compound  symmetry  system  method  remark  ⁹¹Zr isotropic hyperfine coupling constant [MHz]
HfZrO₄ (HZO)  Pc  pair made of a substitutional silicon impurity at the hafnium site and a substitutional lanthanum impurity at the hafnium site, polar orthorhombic phase, Hf and Zr in alternate (001) planes, charge 0, spin 1/2, about C1 symmetry, nucleus: Zr with 7 O at 2.06 to 2.33 Å, 2.17 Å from the atom with the most spin  r²SCAN on HSE06 geometries  a lower, rearranged state exists; the isotropic part is numerically unsure by about 3 MHz; the isotropic part lacks core polarization; in a test radical the isotropic part was over 25% off the all-electron value  0.32
monoclinic zirconia  -  pair made of hydrogen in an interstitial position and a substitutional chlorine impurity at the oxygen site, charge +1, spin 1/2, on the O site with 3 Zr at a mean 2.09 Å, about C1 symmetry, nucleus: Zr with 7 O at 2.05 to 2.29 Å, 3.17 Å from the atom with the most spin  DD-PBE0 on HSE06 geometries  hardly checked against measurements for such a metal; this charge is never the stable one; much of the isotropic part may be the PAW potential's error; the isotropic part is numerically unsure by about 3 MHz; the orbital term is left out, and may be large; the isotropic part lacks core polarization  27.2